Computed values

crystal, symmetry, system, method, result
LaB12Sn, P4/mmm, -, DFT (PBEsol), "near-Fermi-level density of states (DOS, window half-width ≈ 0.4 eV) 0.095 states/eV per atom"
Sn2GeSiTe8, Pmmm, -, DFT (PBEsol), "near-Fermi-level density of states (DOS, window half-width ≈ 0.4 eV) 0.799 states/eV per atom"
Ti4PtPd3Si8, Pm, -, DFT (PBE), "near-Fermi-level density of states (DOS, window half-width ≈ 0.4 eV) 0.487 states/eV per atom"
TiMoAl₂, #38, -, DFT (PBEsol), "near-Fermi-level density of states (DOS, window half-width ≈ 0.4 eV) 0.770 states/eV per atom"
Nb3MoRu5Co3, Pmm2, "+2% uniaxial strain along [001], other dimensions held", revTPSS, "near-Fermi-level density of states (DOS, window half-width ≈ 0.4 eV) 1.045 states/eV per atom; strain energy 6.227 meV per atom; uniaxial stress σ (positive in tension) 7.223 GPa"
Mo₅Ge₃, #140, -, DFT (r2SCAN), "near-Fermi-level density of states (DOS, window half-width ≈ 0.4 eV) 0.610 states/eV per atom"
Bi, Fmmm, -, DFT (LDA), "near-Fermi-level density of states (DOS, window half-width ≈ 0.4 eV) 0.571 states/eV per atom; highest Γ-point phonon frequency of the simulation cell 102.0 cm⁻¹"
C14 ZrCr₂, #194, -, SCAN, "near-Fermi-level density of states (DOS, window half-width ≈ 0.4 eV) 0.897 states/eV per atom"
SnMoS₄, #74, under 1.5 GPa pressure, r2SCAN+rVV10, "near-Fermi-level density of states (DOS, window half-width ≈ 0.4 eV) 0.471 states/eV per atom"
Sn4S6TeSe, Pm, -, r2SCAN+rVV10, "near-Fermi-level density of states (DOS, window half-width ≈ 0.4 eV) 0.099 states/eV per atom"
MnFe2Pd4Ni5, Pmm2, -, WC, "near-Fermi-level density of states (DOS, window half-width ≈ 0.4 eV) 0.809 states/eV per atom; near-EF spin polarization -42.17 %; maximum atom-resolved spin moment 3.329 Bohr magnetons"
Si3CGe2, Cm, "+2% biaxial strain in the (010) plane, other dimensions held", GFN1-xTB (tight binding), "near-Fermi-level density of states (DOS, window half-width ≈ 0.4 eV) 0.131 states/eV per atom; strain energy 10.49 meV per atom; half-trace of the in-plane stress tensor (compression negative) 4.317 GPa"